When K<sub>6</sub>H<sub>2</sub>Cl<sub>3</sub>F (C2/m) is calculated with r2SCAN+rVV10, the electron density of states mass is 1.5 m_e, the effective density of conduction states at 300 K is 4.6e+19 per cm³, the distance to the next conduction band is 0.01 eV, the hole mass is 9.9 m_e, the hole density of states mass is 14 m_e and the effective density of valence states at 300 K is 1.3e+21 per cm³.

We ran DFT-r2SCAN on Ag<sub>5</sub>Au<sub>4</sub>Al<sub>2</sub> intermetallic (P2/m) and found that its volume is 17 Å³/atom.

When Sb3TeSe3 (I-43m) is calculated with r2SCAN+rVV10, the bulk modulus is 32 GPa.

We ran r2SCAN+rVV10 on Cs<sub>4</sub>PdAs<sub>2</sub>S<sub>8</sub> (P-1) and found that its mean Bader charge (Cs) is 0.83 e, its mean Bader charge (Pd) is 0.36 e, its mean Bader charge (As) is 1.18 e and its mean Bader charge (S) is -0.75 e.

We ran r2SCAN+rVV10 on strontium indium phosphide (SrIn<sub>2</sub>P<sub>2</sub>) (R-3m) and found that its distance to the next valence band is 1.06 eV.

When Y<sub>6</sub>Mg<sub>5</sub>Bi intermetallic (Immm) is calculated with DFT-r2SCAN, the absorption of a small sphere in water (400 to 700 nm) is 18 μm²/μm³ and the absorption of a small sphere in water (700 to 1350 nm) is 4.7 μm²/μm³.

We ran DFT-r2SCAN on Ba3Al2Si2 (Immm) and found that its width of hyperbolic range is 0.30 eV and its mean interband ε2 from 800 to 2500 nm is 9.5.

When cesium hafnium chloride (Cs<sub>2</sub>HfCl<sub>8</sub>) (C2/m) is calculated with r2SCAN+rVV10, the field gradient Vzz (Cs) is 2.68 ×10²¹ V/m², the field gradient's asymmetry (Cs) is 0.96, the quadrupole coupling size (Cs) is 0.222 MHz, the highest NQR line (Cs) is 0.043 MHz, the field gradient Vzz (Hf) is 14.2 ×10²¹ V/m² and the field gradient's asymmetry (Hf) is 0.04.